Computed values

* bare Mo(110), reaction Hf(NMe2)4 → C8H23HfN4* + H* (by C-H scission; Hf(NMe2)4 = tetrakis(dimethylamido)hafnium) at a full inhibitor layer of 3-hexyne (bound by hexyne → C6H9* + ½ H2; 3.3 per nm²), 1.54 nm² cell, gas at 10 Pa: transition-state theory on optB88-vdW//r2SCAN+rVV10 (remark: not checked against measurements; a product has no bond to the surface, and might desorb; assumes that the H is carried off; with estimated vibrations) common logarithm of the net per-site reaction rate in s⁻¹ at 150 °C, competition from other reactions ignored -23.8, common logarithm of the net per-site reaction rate in s⁻¹ at 250 °C, competition from other reactions ignored -20.4, common logarithm of the net per-site reaction rate in s⁻¹ at 350 °C, competition from other reactions ignored -18.1
* amorphous mixed oxide of indium, gallium and zinc in the atomic proportions 10:1:1, O atom (bonded to 3 In and 1 Ga; 3.63 Å from the defect) at interstitial H (charge -1; as a hydroxyl; nearest metals Zn at 2.3 Å, Ga at 2.4 Å, In at 2.6 Å, In at 2.6 Å and In at 2.9 Å): HSE06 on r2SCAN geometries (remark: such values missed their lab check; a learned potential made the glass; it may ionize in a larger cell; metals trap two of the electrons, and in HSE06 such forms are almost never as stable as charge +1; includes a lasting rearrangement of the glass; the sign means little, as η is near 1) ¹⁷O quadrupole coupling constant (C_Q) -1.85 MHz
* amorphous Si3N4 surface with 4.3 NH2 nm⁻² and 4.3 NH nm⁻², reaction NH2* + CF3C2H4SH → C3H4F3S* + NH3, A = 1.16 nm², P = 10 Pa: transition-state theory on optB88-vdW//r2SCAN+rVV10 (remark: not checked against measurements; its edge-sharing tetrahedra may be unusually reactive; one patch of a glass that a learned potential made; the slab has a lower form) Arrhenius desorption energy E_des of the gaseous product, T = 250 °C 0.45 eV, log10(k_des/s⁻¹) of the gaseous product at 250 °C 10.4
* elementary step CNH* → NH* + C* on the silicon-terminated (011) surface of PtSi (indexed with b < a < c): r2SCAN+rVV10//rev-vdW-DF2 (remark: the same calculation in rev-vdW-DF2 missed its lab check; the surface itself rearranges) reaction barrier measured from the adsorbed reactant 2.35 eV
* bare W(110) surface, reaction [C4H7O]* + Ru(EtCp)2 → EtCp* + [C4H7O]Ru(EtCp)* (Ru(EtCp)2 = bis(ethylcyclopentadienyl)ruthenium) at a full inhibitor layer of butanal (bound by butanal → C4H7O* + ½ H2; 4.0 per nm²), A = 1.48 nm², P = 10 Pa: transition-state theory on rev-vdW-DF2//r2SCAN+rVV10 (remark: not checked against measurements; from a constrained structure, not a true saddle; the final products' energy is unknown; with estimated vibrations) common logarithm of the net per-site reaction rate in s⁻¹ at 150 °C, competition from other reactions ignored -60.5, common logarithm of the net per-site reaction rate in s⁻¹ at 250 °C, competition from other reactions ignored -49.3, common logarithm of the net per-site reaction rate in s⁻¹ at 350 °C, competition from other reactions ignored -41.6
* gaseous GaMe, name: methylgallium: r2SCAN-D4//ωB97X-D3(BJ) (remark: this method's mean absolute error is over its lab check's limit) vertical ionization energy 7.84 eV
* gaseous SeH(OiPr): PBE0-D3(BJ) total dipole moment 1.50 D, highest occupied molecular orbital (HOMO) energy -6.70 eV, computed E_gap (HOMO-LUMO) 5.65 eV, zero point energy 277.7 kJ/mol, entropy at 298 K and standard pressure 354 J/(mol K), harmonic frequency of the strongest IR band 1144 1/cm
* BaIn [Cmcm], r2SCAN structure, axes c < a < b: HSE06 + Boltzmann transport with a constant mean free path (remark: the same calculation in r2SCAN missed its lab check; the mean Hall coefficient's sign depends on the scattering that is assumed) normal Hall coefficient at 295 K (low field along a, negative for n-type conduction) 5.96 ×10⁻¹⁰ m³/C, ordinary RH at 295 K (H ∥ b, low-field limit, negative if electron-like) -0.063 ×10⁻¹⁰ m³/C, low-field ordinary Hall coeff. (295 K, B ∥ c, n-type negative) -2.86 ×10⁻¹⁰ m³/C, orientationally averaged weak-field ordinary Hall coefficient at 295 K 1.01 ×10⁻¹⁰ m³/C
* Ru at the metal/ceramic-type coincidence boundary joining Cu(111) to the Si-terminated (111) face of 3C-SiC, solute occupying an Cu site 1.2 Å from the interface plane, one per 0.72 nm², surface cells matched 13:9, rotated by 13.9°, SiC strained -1.4% and -1.4%: r2SCAN meta-GGA (remark: not checked against measurements; an idealized interface, with no sites tried inside the SiC) impurity segregation energy with respect to the substitutional position in bulk Cu (negative = attractive) -0.22 eV
* monoclinic HfO2, ruthenium-for-hafnium substitution, charge -1, spin 1/2, about C1 symmetry, nucleus: O with 3 Hf at 2.12 to 2.24 Å and 1 Ru at 2.18 Å, 2.18 Å from the atom with the most spin: HSE06 hybrid DFT ¹⁷O HFC principal value Aii (lowest in magnitude) -5.90 MHz, intermediate-magnitude principal value of the ¹⁷O hyperfine tensor -6.92 MHz, ¹⁷O A-tensor eigenvalue of largest magnitude -17.8 MHz, core-polarization contribution to the ¹⁷O isotropic hyperfine coupling constant 1.83 MHz
* aqueous-phase Zn–O bond scission by H2SO4 in the Zn(OH)(H2O)2–OZn(OH)(H2O)2 cluster model of In-, Ga-, Zn- or Sn-based oxides (IGZO, ITO, etc.), 3 extra explicit H2O, [preassociated etchant] = 1 M, via initial coordination of the entering group to the metal: r2SCAN-D4/SMD//B3LYP-D4 (remark: this method missed its lab check; the change with temperature is unreliable; the metal has fewer neighbors than in many solids, so may react far more easily than its film; the metal may hold too few waters; ωB97M-V's barriers on metals are below measured ones; forms with a further bridge, which can be much lower, were left out) log10 of the Eyring rate constant per bond (s⁻¹) at 80 °C and 1 M preassociated etchant 7.7, log10 of the Eyring rate constant per bond (s⁻¹) at 160 °C and 1 M preassociated etchant 8.6
* SiH2Cl2 adsorbed on Ni/Si-terminated NiSi(010) (axes b < a < c): rev-vdW-DF2 (remark: this method missed its lab check on binding energies) Gibbs adsorption energy within the harmonic approximation at 200 °C and 10 Pa 0.28 eV, Gibbs adsorption energy within the harmonic approximation at 300 °C and 10 Pa 0.54 eV, Gibbs adsorption energy within the harmonic approximation at 400 °C and 10 Pa 0.80 eV
* polar orthorhombic (Pca21) ZrO2 with Si on 6.25% of the cation sites, (001) film at -1% biaxial strain, one quasi-random Zr30Si2O64 cell, single domain, axis 1 the long one and 3 along the polarization as counted from fluorite: GGA-PBEsol (remark: not checked against measurements) elastic constant C11 325 GPa, elastic constant C22 362 GPa, elastic constant C33 379 GPa, elastic constant C23 132 GPa, elastic constant C13 111 GPa, elastic constant C12 134 GPa
* a-InGaZnO4 (6.9 OH/nm²), reaction HfCl4 → HfCl4* (between the inhibitors) at a full inhibitor layer of (dimethylamino)trimethylsilane (bound by SiMe3(NMe2) + H* → SiC3H9* + C2H7N; 3.4 per nm²), less one molecule per cell,, surface cell area 1.16 nm²: optB88-vdW//r2SCAN+rVV10 (remark: not checked against measurements; one patch of a glass that a learned potential made; the slab has a lower form) final-state energy with products adsorbed, relative to reactants at infinite separation -2.07 eV
* amorphous In-Ga-Zn oxide (In:Ga:Zn = 1:3:2), In atom (bonded to 6 O at 2.09 to 2.26 Å), defect-free, quenched sample 4: HSE06 on r2SCAN geometries (remark: such values missed their lab check, which had only other elements; a learned potential made the glass) ¹¹⁵In nuclear quadrupole coupling constant (C_Q) -148 MHz
* gas-phase dissociation BMe2(NSi2H6)⁻ → BMe2⁻ + NSi2H6: ωB97M-V//ωB97X-D3(BJ) (remark: not checked against measurements; the ion is at best metastable) dissociation energy (T = 0 K) 4.90 eV